DFT results

r2SCAN meta-GGA run on Tb3Mn2C6 (P63/m) finished: average QTAIM atomic volume of Tb = 16.1 Å3, average QTAIM atomic volume of Mn = 12.4 Å3, average QTAIM atomic volume of C = 11.6 Å3
r2SCAN meta-GGA run on RbInH2 (Pnma) finished: average QTAIM atomic volume of Rb = 29.6 Å3, average QTAIM atomic volume of In = 30.1 Å3, average QTAIM atomic volume of H = 14.9 Å3
r2SCAN+U run on Rb3Cr(OH)6 (R-3c) finished: average QTAIM atomic volume of Rb = 25.4 Å3, average QTAIM atomic volume of Cr = 7.9 Å3, average QTAIM atomic volume of O = 16.5 Å3, average QTAIM atomic volume of H = 3.3 Å3
r2SCAN meta-GGA run on lacunar spinel GeV4S8 finished: average QTAIM atomic volume of Ge = 14.0 Å3, average QTAIM atomic volume of V = 9.4 Å3, average QTAIM atomic volume of S = 22.9 Å3
r2SCAN+rVV10 run on La3ZrO (Pm-3m) finished: average QTAIM atomic volume of La = 27.2 Å3, average QTAIM atomic volume of Zr = 36.1 Å3, average QTAIM atomic volume of O = 12.1 Å3
r2SCAN meta-GGA run on Mg2TiIr5B2 (P4/mbm) finished: average QTAIM atomic volume of Mg = 5.1 Å3, average QTAIM atomic volume of Ti = 8.4 Å3, average QTAIM atomic volume of Ir = 20.0 Å3, average QTAIM atomic volume of B = 6.5 Å3
r2SCAN meta-GGA run on LaCu3Al2 (Cmcm) finished: average QTAIM atomic volume of La = 23.1 Å3, average QTAIM atomic volume of Cu = 20.6 Å3, average QTAIM atomic volume of Al = 9.8 Å3
r2SCAN meta-GGA run on Eu2Te4O11 (C2/c) finished: average QTAIM atomic volume of Eu = 14.5 Å3, average QTAIM atomic volume of Te = 17.9 Å3, average QTAIM atomic volume of O = 14.2 Å3
r2SCAN+rVV10 run on FeTaSe4 (Pmn21) finished: average QTAIM atomic volume of Fe = 10.3 Å3, average QTAIM atomic volume of Ta = 12.9 Å3, average QTAIM atomic volume of Se = 25.6 Å3
r2SCAN+rVV10 run on Ac2BiN (P4/nmm) finished: average QTAIM atomic volume of Ac = 26.7 Å3, average QTAIM atomic volume of Bi = 52.4 Å3, average QTAIM atomic volume of N = 16.6 Å3
r2SCAN+rVV10 run on Sr3GaSb3 (P21/c) finished: average QTAIM atomic volume of Sr = 21.4 Å3, average QTAIM atomic volume of Ga = 19.2 Å3, average QTAIM atomic volume of Sb = 50.6 Å3
r2SCAN meta-GGA run on Sr4(CN2)N2 (Pnma) finished: average QTAIM atomic volume of Sr = 19.4 Å3, average QTAIM atomic volume of C = 7.1 Å3, average QTAIM atomic volume of N = 21.0 Å3
r2SCAN meta-GGA run on Sc2Pd9Au (P4/mmm) finished: average QTAIM atomic volume of Sc = 9.8 Å3, average QTAIM atomic volume of Pd = 16.7 Å3, average QTAIM atomic volume of Au = 17.6 Å3
r2SCAN+rVV10 run on KAc2PaSe6 (R3) finished: average QTAIM atomic volume of K = 21.1 Å3, average QTAIM atomic volume of Ac = 27.4 Å3, average QTAIM atomic volume of Pa = 20.2 Å3, average QTAIM atomic volume of Se = 40.9 Å3
r2SCAN+U run on Ba2NiRuO6 (R-3m) finished: average QTAIM atomic volume of Ba = 21.7 Å3, average QTAIM atomic volume of Ni = 8.3 Å3, average QTAIM atomic volume of Ru = 9.1 Å3, average QTAIM atomic volume of O = 12.2 Å3
r2SCAN meta-GGA run on ZnCr5Se8 (F-43m) finished: average QTAIM atomic volume of Zn = 15.1 Å3, average QTAIM atomic volume of Cr = 11.7 Å3, average QTAIM atomic volume of Se = 27.8 Å3
r2SCAN meta-GGA run on Mg6Sn2Si (Immm) finished: average QTAIM atomic volume of Mg = 7.8 Å3, average QTAIM atomic volume of Sn = 59.2 Å3, average QTAIM atomic volume of Si = 52.5 Å3
r2SCAN meta-GGA run on Y2Au3In (Fmmm) finished: average QTAIM atomic volume of Y = 15.7 Å3, average QTAIM atomic volume of Au = 26.3 Å3, average QTAIM atomic volume of In = 22.3 Å3
r2SCAN meta-GGA run on Ca2Ir4SnGe3 (P-4m2) finished: average QTAIM atomic volume of Ca = 13.2 Å3, average QTAIM atomic volume of Ir = 24.0 Å3, average QTAIM atomic volume of Sn = 17.8 Å3, average QTAIM atomic volume of Ge = 15.7 Å3
r2SCAN+rVV10 run on MoO3Cl (P1) finished: average QTAIM atomic volume of Mo = 10.3 Å3, average QTAIM atomic volume of O = 16.2 Å3, average QTAIM atomic volume of Cl = 28.8 Å3
r2SCAN meta-GGA run on Zr5Zn2 (C2/c) finished: average QTAIM atomic volume of Zr = 20.0 Å3, average QTAIM atomic volume of Zn = 21.8 Å3
r2SCAN meta-GGA run on Mg5AlSn4 (P4/mmm) finished: average QTAIM atomic volume of Mg = 7.7 Å3, average QTAIM atomic volume of Al = 35.4 Å3, average QTAIM atomic volume of Sn = 37.9 Å3
r2SCAN+rVV10 run on Ca3TeSe2 (P-3m1) finished: average QTAIM atomic volume of Ca = 14.1 Å3, average QTAIM atomic volume of Te = 45.9 Å3, average QTAIM atomic volume of Se = 39.1 Å3
r2SCAN+rVV10 run on Rb2(N3)Br (P4/mbm) finished: average QTAIM atomic volume of Rb = 26.6 Å3, average QTAIM atomic volume of N = 14.4 Å3, average QTAIM atomic volume of Br = 42.5 Å3
r2SCAN meta-GGA run on BaCaSn3 (Cmcm) finished: average QTAIM atomic volume of Ba = 30.3 Å3, average QTAIM atomic volume of Ca = 16.5 Å3, average QTAIM atomic volume of Sn = 41.4 Å3
r2SCAN meta-GGA run on Fe2WSi (P4/mmm) finished: average QTAIM atomic volume of Fe = 11.0 Å3, average QTAIM atomic volume of W = 15.0 Å3, average QTAIM atomic volume of Si = 12.4 Å3
r2SCAN meta-GGA run on Rb2Zr(AsO4)2 (P-3) finished: average QTAIM atomic volume of Rb = 27.0 Å3, average QTAIM atomic volume of Zr = 10.1 Å3, average QTAIM atomic volume of As = 7.7 Å3, average QTAIM atomic volume of O = 17.5 Å3
r2SCAN meta-GGA run on Y5Al3C4 (P4/mbm) finished: average QTAIM atomic volume of Y = 15.2 Å3, average QTAIM atomic volume of Al = 16.8 Å3, average QTAIM atomic volume of C = 20.7 Å3
r2SCAN+rVV10 run on NaLi5At6 (C2/m) finished: average QTAIM atomic volume of Na = 9.9 Å3, average QTAIM atomic volume of Li = 4.4 Å3, average QTAIM atomic volume of At = 55.4 Å3
r2SCAN+rVV10 run on C2H2AgClN2S2 (P212121) finished: average QTAIM atomic volume of Ag = 21.7 Å3, average QTAIM atomic volume of C = 9.2 Å3, average QTAIM atomic volume of N = 13.2 Å3, average QTAIM atomic volume of H = 4.0 Å3, average QTAIM atomic volume of S = 23.0 Å3, average QTAIM atomic volume of Cl = 29.5 Å3
r2SCAN meta-GGA run on Ti2Ag3 (P4/nmm) finished: average QTAIM atomic volume of Ti = 12.7 Å3, average QTAIM atomic volume of Ag = 19.7 Å3
r2SCAN meta-GGA run on Mg2Ir3Sn (P-3m1) finished: average QTAIM atomic volume of Mg = 4.8 Å3, average QTAIM atomic volume of Ir = 22.8 Å3, average QTAIM atomic volume of Sn = 14.0 Å3